Calculated properties

Formula	Symmetry	Case	Functional	Remark	Result
monoclinic ZrO2	P21/c	Os on Zr's site, charge +2, spin 1, about C1 symmetry, nucleus: Zr with 7 O at 2.04 to 2.27 Å, 3.46 Å from the atom with the most spin	hybrid DFT (HSE06)	hardly checked against measurements for such a metal; the isotropic part is numerically unsure by about 3 MHz; the isotropic part lacks core polarization	smallest-magnitude principal value of the ⁹¹Zr hyperfine tensor -5.15 MHz; A(⁹¹Zr) principal value (middle in magnitude) -5.61 MHz; ⁹¹Zr hyperfine interaction tensor eigenvalue of greatest magnitude -8.40 MHz
the reaction CCHCHCHCHC* → CCHCHCHCC* + H* on Ir(111) precovered with 3.9 N per nm²	-	1.03 nm² cell	rev-vdW-DF2	this method missed its lab check on clean surfaces' barriers	reverse reaction barrier with respect to separately adsorbed products 1.15 eV; coverage-induced shift of the transition-state energy from its clean-surface value, both relative to the gas phase 1.03 eV
gas-phase ligand exchange SiH2I2 + Al(N(CH3)2)3 → SiH2IN(CH3)2 + Al(N(CH3)2)2I	-	-	ωB97M-V//ωB97X-D3(BJ)	-	κ_Eckart (highest TS, 100 °C) 1; κ_Eckart (highest TS, 200 °C) 1; κ_Eckart (highest TS, 300 °C) 1; κ_Eckart (highest TS, 400 °C) 1
non-crystalline In–Ga–Zn oxide with [In]:[Ga]:[Zn] = 1:2:1	-	Ga atom (bonded to 4 O; 2.92 Å from the defect) at interstitial H (charge +1; as a hydroxyl; nearest metals Zn at 2.3 Å, In at 2.4 Å, Ga at 2.6 Å, In at 2.6 Å and Ga at 2.8 Å)	DFT (r2SCAN)	not checked against measurements; a learned potential made the glass; without the cell's charged background, about 0.2 eV higher per unit of positive charge; with the core hole its sign may differ	initial-state Ga 1s core-level binding energy shift relative to the Ga average in the defect-free film -0.22 eV; initial-state gallium 1s core-electron binding energy minus that of the same atom without the defect 0.09 eV
germanium-I	-	In_Ge–N_Ge, at the measured lattice, charge 0, atom: Ge with 1 N at 2.06 Å and 3 Ge at 2.48 to 2.52 Å, 2.1 Å from the defect	HSE06 ΔSCF on r2SCAN geometries	such values missed their lab check; one k-point can split like atoms by about 0.3 eV	change in germanium 2p binding energy from its perfect-crystal value 0.69 eV
gas-phase ligand-exchange reaction Hf(N(CH3)2)4 + Si2H6 → HfH(N(CH3)2)3 + CH3N(CH3)SiH2SiH3	-	-	ωB97X-D3(BJ)	-	ΔrS(298 K, 1 bar) 15.8 J/(mol K); zero-point energy correction to the reaction enthalpy 2.8 kJ/mol
8-cation-layer α-Al2O3(01-12) slab (corundum, R-3c) in vacuum	-	indices w.r.t. 4.8×4.8×13.0 Å cell, O swapped for 2 Cl on both sides, 1× per side per 24 Å²	r2SCAN+rVV10	not checked against measurements	Δd_1,2/d_bulk (cation layers counted from the surface, average of both surfaces) 32.8 %; Δd_2,3/d_bulk (cation layers counted from the surface, average of both surfaces) -1.5 %; Δd_3,4/d_bulk (cation layers counted from the surface, average of both surfaces) 0.5 %; Δd_4,5/d_bulk (cation layers counted from the surface, average of both surfaces) -0.3 %
non-crystalline Si2N2O carrying NH2 (1.7 per nm²), OH (3.4 per nm²) and NH (3.4 per nm²)	-	recoil ejection of H from the surface, H atom 1.06 Å below the topmost atom, with 1 H-O bond to the surface, recoil along the outward surface normal, 1.18 nm² cell, 0 K	RPBE on r2SCAN geometries	not checked against measurements; a learned potential made the glass	energy to remove a neutral H atom to infinity without relaxation 4.97 eV
c-silicon	-	Bi_Si–Sb_Si, total magnetic moment 1 μB for q = +1 and 0 μB for q = 0	DFT (r2SCAN)	it has rearranged away from the named sites; the pair isn't bound at some charges; such energies were too low in their lab check	vertical photoionization energy for electron emission from charge state 0 0.48 eV; vertical photoluminescence energy for hole capture at charge 0 0.30 eV
bare (0001) face of beta-Si3N4	-	Cl atom (bonded to Si; Cl-Si 2.20 Å) of intact adsorbed Si2Cl6, coverage 0.67 × 10¹⁴ cm⁻²	HSE06 ΔSCF on r2SCAN+rVV10 geometries	its lab check passed, but had no case like this; the surface is metastable, as it has a lower form; partly dissociated, with a bond stretched by over 18%; at best metastable, as a reacted form is lower	BE(Cl 2p3/2) relative to E_vac of the surface prior to adsorption (single-line experimental calibration) 203.62 eV
ferroelectric orthorhombic hafnium oxide	-	Al_Hf–Ti_Hf, charge 0, spin 1/2, about C1 symmetry, nucleus: O with 1 Ti at 1.84 Å and 2 Hf at 2.23 to 2.37 Å, 2.76 Å from the atom with the most spin	PBEsol on HSE06 geometries	a lower, rearranged state exists; the electron may be partly the host's own	¹⁷O Fermi contact term -4.88 MHz; anisotropic ¹⁷O hyperfine coupling constant b (A∥ = a + 2b) -7.57 MHz; electric quadrupole interaction constant eQV_zz/h of O-17 1.69 MHz; net unpaired spin inside the atomic Voronoi polyhedron 0.048 electrons
2H-phase MoSe2 (P63/mmc) with 2.08% Si-for-Se substitution (dopant concentration 6.7×10²⁰ cm⁻³)	-	periodically doped bulk layered solid, neutral dopants, cell held at the pristine r2SCAN+rVV10 size and shape, no spin-orbit interaction	r2SCAN on r2SCAN+rVV10 geometries	not checked against measurements; other states lie between the host-like edges	calculated doping-induced band gap change between the host-like band edges 0.069 eV
unpassivated clean InN(10-10) surface	-	neutral S atom on N's site, surface cell area 1.61 nm²	r2SCAN+rVV10	this method missed its lab check; may include the trapping of the dopant's carrier	energy change on moving the atom from the sixth layer to the top layer -1.56 eV; subsurface segregation energy from layer 6 to layer 2, negative if favored 0.08 eV; 6th-to-3rd-layer segregation energy, negative when segregation is favoured -0.46 eV; E_seg, 6th → 4th layer (negative if favorable) 0.02 eV
SiC (silicon carbide)	F-43m	compressed along the [110] axis, cell otherwise free to relax	DFT-PBEsol	-	compressive load per unit instantaneous area at 0.8% axial shortening 3.70 GPa; compressive load per unit instantaneous area at 2% axial shortening 9.60 GPa; compressive load per unit instantaneous area at 4% axial shortening 20.3 GPa; compressive load per unit instantaneous area at 6% axial shortening 32.1 GPa; compressive load per unit instantaneous area at 8% axial shortening 45.2 GPa; compressive load per unit instantaneous area at 10% axial shortening 59.4 GPa
Mo-O bond breaking by H2O in the water-solvated MoO2(OH)-OMoO2OH cluster model of MoO3	-	hydrolytic cleavage in neat water with 2 additional explicit waters	ωB97M-V/SMD//B3LYP-D4	this method missed its lab check; the metal has fewer neighbors than in many solids, so may react far more easily than its film; the metal may hold too few waters; ωB97M-V's barriers on metals are below measured ones; forms with a further bridge, which can be much lower, were left out	largest free energy barrier at 25 °C measured from the reactants or any preceding minimum 37.9 kJ/mol; log10 k (Eyring, per bond, k in s⁻¹, 25 °C, pure water) 6.1
non-crystalline In–Ga–Zn oxide with [In]:[Ga]:[Zn] = 3:2:1	-	O atom (of a hydroxyl; neighbours In at 2.16 Å (which has 6 O), In at 2.30 Å (5 O), In at 2.37 Å (6 O); H at 0.979 Å; 0.98 Å from the defect) at interstitial H (charge +1; as a hydroxyl; nearest metals In at 2.5 Å, In at 2.5 Å, In at 2.6 Å, In at 3.1 Å and Ga at 3.3 Å)	DFT (r2SCAN)	such values missed their lab check; a learned potential made the glass	¹⁷O quadrupolar coupling constant C_Q -5.11 MHz; EFG asymmetry parameter η 0.28
Ta2C (tantalum hemicarbide)	P-3m1	Li_i center	PBEsol on r2SCAN geometries	not checked against measurements	dissolution energy of Li, referenced to bulk Li 3.49 eV
homogeneous gas-phase ligand exchange Ti(N(CH3)2)4 + BCl3 → Ti(N(CH3)2)3Cl + BCl2N(CH3)2	-	-	ωB97X-D3(BJ)	-	interatomic distance R(Ti-Cl) of the newly created bond in the first product 2.28 Å; Ti-Cl Mayer BO (bond formed, product 1) 0.99; net atomic charge of Ti in the first product by Hirshfeld partitioning 0.45 e; interatomic distance R(B-N) of the newly created bond in the second product 1.39 Å; MBO(B–N) for the new bond in the second product 1.48; B Hirshfeld charge (product 2) 0.16 e
non-crystalline In–Ga–Zn oxide with [In]:[Ga]:[Zn] = 2:3:1	-	In atom (bonded to 5 O; to 7 O without the defect; 3.70 Å from the defect) at an O vacancy (charge +2; the missing O was bonded to 1 In, 2 Ga and 1 Zn; nearest metals In at 2.0 Å, Ga at 2.0 Å, Zn at 2.2 Å, Ga at 2.4 Å and Ga at 3.4 Å)	LAK on r2SCAN geometries	such values missed their lab check, which had only other elements; a learned potential made the glass; includes a lasting rearrangement of the glass	¹¹⁵In quadrupolar coupling constant C_Q -158 MHz
BN	F-43m	N on B's site, charge -1, spin 1/2, about Cs symmetry, nucleus: B with 4 N at 1.48 to 1.58 Å, 1.48 Å from the atom with the most spin, mean of 2 alike	PBEsol on HSE06 geometries	-	isotropic hyperfine parameter a for ¹¹B -9.81 MHz; axial part b of the boron-11 hyperfine tensor (where A∥ = a + 2b) 1.97 MHz; boron-11 quadrupole coupling constant (QCC) -0.75 MHz; net unpaired spin inside the atomic Voronoi polyhedron 0.006 electrons
a Si dangling bond (backed by three Si) near the interface of Al2O3 on Si(001)	-	0.9 Å into the Si from interface 1, the upper (001) face of Si against Al2O3, total charge 0, reaction: Si-H + NH3 → Si-NH2 + H2	r2SCAN+rVV10	one path at one site in one model; an end point may not be fully relaxed; the path dips below its start; not checked against measurements	reactant-state energy measured from the neutral passivated site and a gas-phase NH3 molecule at infinite separation 0.44 eV
clean anatase-TiO2(101) slab	-	F atom (bonded to Ti of the surface) of reacted SiF4 (split into F3Si (on O and Ti) and F (on Ti)), coverage 0.86 × 10¹⁴ cm⁻²	r2SCAN ΔSCF on r2SCAN+rVV10 geometries	its lab check passed, but had no case like this; other products may be lower	BE(F 1s) relative to E_vac of the surface prior to adsorption (single-line experimental calibration) 689.36 eV
Al3Sc	Pm-3m	randomly placed Ta atoms on Sc sites, 2.9 per 100 lattice sites, or 12% of the Sc sites	DFT-PBEsol	-	typical Ta–Ta NN distance 5.14 Å; typical separation of Ta from its nearest Sc neighbour 4.03 Å; typical separation of Ta from its nearest Al neighbour 2.83 Å; typical Sc–Sc NN distance 4.04 Å; typical separation of Sc from its nearest Al neighbour 2.86 Å; typical Al–Al NN distance 2.86 Å
intermediate in the aqueous oxidation of the Ge-Ge bond of Ge(OH)3-GeH3 (a cluster model of germanium) by H2O2 with HCl	-	3 further explicit waters, etchant at 1 mol/L, its parts already together, multistep oxidation; at this point: with the bond broken and nothing in its place	ωB97M-V/SMD//B3LYP-D4	-	net atomic charge of the germanium centre from intrinsic atomic orbitals 0.85 e; IAO charge on the leaving Ge 0.65 e